DFT results

In experiments on FeSi2 (P4/mmm), the bulk modulus is 182 GPa (α). r2SCAN meta-GGA gives linzhiite (FeSi2) a bulk modulus of 197 GPa. r2SCAN meta-GGA predicts that Sc6Ag5Ga (Cmmm) has a bulk modulus of 89 GPa. r2SCAN meta-GGA predicts that Nb3Fe8Cu (R3m, #160) has a bulk modulus of 156 GPa. r2SCAN meta-GGA predicts that Ca2Ni16Zn (R3m) has a bulk modulus of 151 GPa. r2SCAN meta-GGA predicts that YbMn4Al8 (I4/mmm, #139) has a bulk modulus of 89 GPa. r2SCAN meta-GGA gives Pt5Ge2 (C2/c) a bulk modulus of 193 GPa. r2SCAN meta-GGA predicts that Rh3Zn2Ge (Cmmm, #65) has a bulk modulus of 204 GPa. r2SCAN meta-GGA gives Cu2ScO4 (I4_1/a, #88) a bulk modulus of 187 GPa. r2SCAN meta-GGA gives Ta3Rh (Pm-3n, #223) a bulk modulus of 238 GPa. r2SCAN meta-GGA gives Ba4CaB3N6 (Im-3m) a bulk modulus of 76 GPa. r2SCAN meta-GGA gives Sr2RhPt (Amm2) a bulk modulus of 49 GPa. r2SCAN meta-GGA predicts that Ca2Ir2Ge2C (C2/m, #12) has a bulk modulus of 88 GPa.